At the TM level, NbVAu in Cmmm, no. 65 shows a mean atomic volume of 16 A^3/atom.